Computed values

With OFR2, we obtain for GaRuGe (F-43m, no. 216) a density of states within about 0.2 eV of the Fermi level of 0.562 states/eV per atom and a mean Fermi velocity of 6.968 10⁵ m/s.
With N12, we obtain for Cu3GeN (Pm-3m, no. 221) a density of states within about 0.2 eV of the Fermi level of 0.423 states/eV per atom.
With hybrid DFT (HSE06), we obtain for Au3Ni2Ti3 (P-62m, no. 189) a density of states within about 0.2 eV of the Fermi level of 0.374 states/eV per atom.
Calculations on Sn3Si5 (R3m, no. 160) (at 2 GPa) with rev-vdW-DF2 yield a density of states within about 0.2 eV of the Fermi level of 0.027 states/eV per atom.
With r2SCAN+SOC, we obtain for Al2Mn2Ge (P-3m1, no. 164) a density of states within about 0.2 eV of the Fermi level of 0.559 states/eV per atom, a largest spin moment on one atom of 2.763 μB and a largest orbital moment on one atom, in size of 0.026 μB.
With hybrid DFT (HSE06), we obtain for Ni4LaSc (F-43m, no. 216) a density of states within about 0.2 eV of the Fermi level of 0.208 states/eV per atom.
With DFT (LDA), we obtain for Ga2AgHf (P4/mmm, no. 123) (on the lattice of NbAgGa2) a density of states within about 0.2 eV of the Fermi level of 0.303 states/eV per atom.
Calculations on TaW (Cmme) with r2SCAN+SOC yield a density of states within about 0.2 eV of the Fermi level of 0.712 states/eV per atom and a mean Fermi velocity of 5.585 10⁵ m/s.
With DFT (r2SCAN), we obtain for HgAl2 (Fm-3m) (on the lattice of AuAl2) a density of states within about 0.2 eV of the Fermi level of 0.203 states/eV per atom and a mean Fermi velocity of 9.101 10⁵ m/s.
With DFT (r2SCAN), we obtain for TaGe (P-6m2, no. 187) a density of states within about 0.2 eV of the Fermi level of 0.409 states/eV per atom, a mean Fermi velocity of 6.663 10⁵ m/s, a Drude plasma energy (mean over directions) of 5.783 eV, a Drude plasma energy (in the basal plane) of 5.738 eV, a Drude plasma energy (along c) of 5.871 eV and a resistivity times mean free path, ρλ (mean over directions) of 11.97 10⁻¹⁶ Ω m².
With AM05, we obtain for CaZrPd2 (P4/mmm) a density of states within about 0.2 eV of the Fermi level of 0.637 states/eV per atom.
Calculations on MoWGe4 (Cmmm) (at 9 GPa) with LAK yield a density of states within about 0.2 eV of the Fermi level of 0.107 states/eV per atom.
Calculations on Al3Sr2Ge (R-3m, no. 166) with PBEsol+D3(BJ)+SOC yield a density of states within about 0.2 eV of the Fermi level of 0.440 states/eV per atom.
With DFT-PBEsol, we obtain for YLaCd4 (F-43m, no. 216) (on the lattice of Mg4LaY) a density of states within about 0.2 eV of the Fermi level of 0.940 states/eV per atom, a Drude plasma energy (mean over directions) of 3.450 eV and a resistivity times mean free path, ρλ (mean over directions) of 17.12 10⁻¹⁶ Ω m².
With DFT (LDA), we obtain for CsAgAlF6 (C2) (on the lattice of RbAgAlF6) a density of states within about 0.2 eV of the Fermi level of 0.798 states/eV per atom.
With HISS, we obtain for ScZnSe2 (R-3m, no. 166) a density of states within about 0.2 eV of the Fermi level of 0.377 states/eV per atom and a mean Fermi velocity of 4.341 10⁵ m/s.